DFT results

CrB-type CaSi [Cmcm]
functional: PBE+D3(BJ)
calculated energy band gap: 0.00 eV

PbSnO2 [P4mm]
functional: DFT (r2SCAN)
calculated minimum direct band gap: 2.162 eV

Cd₅SSe₂Te₂ [No. 160], indium on the cadmium site (next to 1 Se and 3 Te), 6.67% In
functional: DFT (PBE)
remark: doubtful
net magnetic moment of the simulation cell (spin only): 0.379 μ_B
largest atomic spin magnetic moment: 0.025 μ_B

beta-MoSi₂, antimony on the silicon site, 1 in 18
functional: PET-OMat-S (machine-learned potential)
energy of substitution: 2.58 eV

HfVO₄, (010) film, about 13 Å thick ({110} on the underlying tetragonal axes), with Se for the outermost O
functional: hybrid DFT (HSE06)
calculated energy band gap: 0.00 eV

RuCoAl4 [R-3m], (11-20) surface, 4.1 Å film
functional: PET-OMat-S (machine-learned potential)
γ_surf: 1.38 J/m2

Ge [P43212], (001) surface, 10.5 Å film, hydrogen-capped
functional: HSE06@PBE
calculated energy band gap: 1.68 eV

Ga₆Te₃Se₂S, sheet
functional: DFT (PBE)
remark: doubtful
CBM depth below vacuum: 4.42 eV